DFT results

When TaMoS4 (P-6m2) (-3.6% biaxial strain in the (0001) plane, other dimensions held) is calculated with PBE+D3(BJ), the average nearest-neighbor distance ⟨dNN⟩ is 2.408 Å, the smallest first-neighbour distance of molybdenum is 2.389 Å and the maximum first-shell Mo–neighbour separation r_max is 2.389 Å.

We ran GGA-PBEsol on Cu₃In₂AlO₆ (P3̄m1, trigonal) ((101̄0) plane strained biaxially by +1%, remaining dimensions unchanged) and found that its average nearest-neighbor distance ⟨dNN⟩ is 1.916 Å, its smallest first-neighbour distance of oxygen is 1.849 Å and its maximum first-shell O–neighbour separation r_max is 2.040 Å.

We ran GGA-PBEsol on ordered AgIn₀.₅Ga₀.₅Se₂ (I4̄, tetragonal) ((110) plane strained biaxially by +2.4%, remaining dimensions unchanged) and found that its average nearest-neighbor distance ⟨dNN⟩ is 2.535 Å, its smallest first-neighbour distance of gallium is 2.468 Å and its maximum first-shell Ga–neighbour separation r_max is 2.476 Å.

We ran GGA-PBEsol on a 2D sheet of ordered Sn₀.₅Ge₀.₅Se₂ (at the lattice parameters of SnGeS₄) and found that its average nearest-neighbor distance ⟨dNN⟩ is 2.553 Å, its distance between the outermost atomic planes is 3.245 Å and its mean distance d_avg of the 3 nearest atoms from the Se site is 2.586 Å.

We ran GGA-PBEsol on a sheet of CoCrCl6 and found that its average nearest-neighbor distance ⟨dNN⟩ is 2.236 Å, its distance between the outermost atomic planes is 2.568 Å, its unit cell dimension a is 5.797 Å and its mean distance d_avg of the 6 nearest atoms from the Co site is 2.226 Å.

We ran GGA-PBE on CoRuGeSi (P2₁, monoclinic) (at the lattice parameters of CoNiGeSi) and found that its average nearest-neighbor distance ⟨dNN⟩ is 2.332 Å and its mean distance d_avg of the 13 nearest atoms from the Ru site is 2.628 Å.

When Nb3V3Fe2 (R3m) (on the lattice of Nb3V3Ru2) is calculated with GGA-PBE, the average nearest-neighbor distance ⟨dNN⟩ is 2.646 Å and the mean distance d_avg of the 14 nearest atoms from the Fe site is 2.881 Å.

When YGaAlN₃ (Imm2, orthorhombic) ((001) plane strained biaxially by +2.4%, remaining dimensions unchanged) is calculated with GGA-PBEsol, the average nearest-neighbor distance ⟨dNN⟩ is 2.112 Å, the smallest first-neighbour distance of yttrium is 2.323 Å and the maximum first-shell Y–neighbour separation r_max is 2.355 Å.

We ran r2SCAN meta-GGA on ZrSiGe (F222) (on the lattice of TiSiGe) and found that its average nearest-neighbor distance ⟨dNN⟩ is 2.565 Å and its mean distance d_avg of the 10 nearest atoms from the Zr site is 2.735 Å.

We ran GGA-PBE on defect chalcopyrite zinc aluminum selenide (uniaxially strained by -3% along [001], zero transverse strain) and found that its average nearest-neighbor distance ⟨dNN⟩ is 2.420 Å, its smallest first-neighbour distance of aluminum is 2.409 Å and its maximum first-shell Al–neighbour separation r_max is 2.415 Å.

We ran GGA-PBEsol on ScTaCd₂As₂ (F222, orthorhombic) and found that its average nearest-neighbor distance ⟨dNN⟩ is 2.776 Å, its unit cell dimension a is 5.280 Å, its unit-cell edge length b is 8.980 Å, its cell length c is 9.320 Å and its mean distance d_avg of the 10 nearest atoms from the Cd site is 2.928 Å.

We ran r2SCAN meta-GGA on AgThCuS3 (Cmcm) (on the lattice of KThCuS3) and found that its average nearest-neighbor distance ⟨dNN⟩ is 2.517 Å and its mean distance d_avg of the 6 nearest atoms from the Ag site is 2.831 Å.